DFT results

At the DFT (LDA) level, Co$_{11}$Si$_{5}$ (space group Pm$\bar{3}$m, no. 221) shows a DOS near E$_{F}$ (about ±0.4 eV) of 1.211 states/eV per atom, a spin polarisation in the vicinity of the Fermi level of -55.52 %, a largest single-site spin moment (m$_{max}$) of 1.251 μB, a magnetocrystalline anisotropy energy (positive for an easy axis) of 0.000 meV/atom, a magnetocrystalline anisotropy constant K (K > 0 for an easy axis) of 0.000 MJ/m³ and an orbital magnetic moment μ$_{L}$ of the most magnetic species of 0.055 μB.
At the r2SCAN+SOC level, the point defect K$_{\mathrm{Na}}$ in Na$_{2}$LiAu$_{3}$ (space group P6$_{3}$/mmc, no. 194) (1/12 substitution) shows a DOS near E$_{F}$ (about ±0.4 eV) of 0.248 states/eV per atom.
According to DFT-HSE06, the point defect V$_{\mathrm{Ga}}$ (q = 0) in Mg$_{5}$Ga$_{4}$Al$_{4}$ (space group P$\bar{1}$, no. 2) (26-atom simulation cell) has a DOS near E$_{F}$ (about ±0.4 eV) of 0.352 states/eV per atom.
According to r2SCAN+D3(BJ)-ATM, the (10$\bar{1}$0) Ba$_{3}$Se$_{2}$Po surface (space group P$\bar{3}$m1, no. 164) (4.1 Å thick) has a calculated band-gap energy of 1.51 eV.
At the DFT-r2SCAN level, the point defect Rh$_{\mathrm{Al}}$ (q = 0) (next to 5 Al, 4 Rh, 4 Ru and 1 Ta) in TaRu$_{2}$RhAl$_{2}$ (space group P4mm, no. 99) (48-atom simulation cell) shows a mean radial shift ⟨Δr⟩ of the defect's first neighbours (negative if inward) of 0.011 Å and a maximum change in position of a host atom of 0.101 Å.
At the DFT-HSE06 level, Sr$_{2}$Sc$_{2}$O$_{5}$ (space group C2/m, no. 12) shows a lattice constant a of 11.53 Å, a unit-cell edge length b of 4.126 Å, a lattice parameter c of 6.097 Å, a crystal density of 4.299 g/cm3, a mean distance to the closest neighbouring atom of 2.109 Å and an angle β between the conventional lattice vectors a and c of 113.2 degrees.
At the HSE06+D3(BJ) level, the point defect N$_{\mathrm{Se}}$ (site 2 of 4) in BiSb$_{3}$Se$_{4}$Te$_{2}$ (space group Cm, no. 8) (1/12 substitution) (remark: doubtful: it includes the strain energy of another functional's geometry) shows a ΔE$_{sub}$ of 2.88 eV.
At the HSEsol level, Cs$_{2}$Zn$_{2}$STe$_{2}$ (space group C2/m, no. 12) shows a calculated lowest direct bandgap of 2.534 eV.
At the WC level, the (10$\bar{1}$0) ordered LaPd$_{2}$In$_{0.5}$Al$_{0.5}$ surface (space group P$\bar{3}$m1, no. 164) (3.9 Å thick) (remark: doubtful: it includes the strain energy of another functional's geometry) shows a surface energy γ of 1.56 J/m2.
At the DFT-PBEsol level, the point defect V$_{\mathrm{O}}$ (q = 0) (site 1 of 4) in NaScAs$_{2}$O$_{7}$ (space group C2, no. 5) (33-atom simulation cell) shows a calculated maximum gap around the Fermi energy of 2.329 eV and a calculated energy gap between occupied and unoccupied states of 2.329 eV.
At the DFT-HSE06 level, BaCaZn2Sn2 (space group P-3m1) shows a DOS near E$_{F}$ (about ±0.4 eV) of 0.139 states/eV per atom.
At the HSEsol level, a (11$\bar{2}$0) slab of hematite (Fe$_{2}$O$_{3}$) (9.4 Å thick) (remark: doubtful: it includes the strain energy of another functional's geometry) shows a surface energy γ of 2.39 J/m2. Experiment gives Fe2O3 (R-3c) a mean surface energy of 1.357 J/m².